tetragonal BaMgAu (space group P4/nmm, #129) was studied in OFR2, where its average DOS within approximately ±0.2 eV of the Fermi level equals 0.720 states/eV per atom.
Within MS-PBEl, hexagonal Mg₂NiSi (space group P6₃/mmc, #194) is found to have an average DOS within approximately ±0.2 eV of the Fermi level of 0.339 states/eV per atom.
Within HSE06, the hexagonal Sc₃Zr(0001) surface (space group P6₃/mmc, #194) (slab thickness = 7.6 Å) is found to have an average DOS within approximately ±0.2 eV of the Fermi level of 1.257 states/eV per atom.
Within rev-vdW-DF2, the orthorhombic Pd₈AuSn₂(001) surface (space group Immm, #71) (slab thickness = 6.0 Å) is found to have an average DOS within approximately ±0.2 eV of the Fermi level of 0.941 states/eV per atom.